DFT results

Q: What does DFT (r2SCAN) give for NbAu (space group Pmmn)?
A: The pressure coefficient dν/dP of the highest optical mode at Γ is 2.02 cm⁻¹ per GPa, the mode Grüneisen parameter of the highest-frequency zone-center phonon is 1.70, the dω/dP of the highest Raman-active mode is 2.02 cm⁻¹ per GPa, the γ<sub>min</sub> for Γ-point modes with ω > 50 cm⁻¹ is 1.70, the bulk modulus from hydrostatic compression is 189 GPa and the ω<sub>max</sub>(Γ) without LO-TO splitting is 224 1/cm.